Calculated properties

V_O in a-In-Ga-O (In:Ga = 1:1), independent structural model 4 with 180 atoms; r2SCAN + transition-state theory (remark: a learned potential made the glass; not checked against measurements; corrected for the glass's own relaxation); activation energy of the defect diffusion coefficient, charge +2, 100–400 °C 1.52 eV; log10 D_0 (cm²/s), q = +2, 100–400 °C -1.3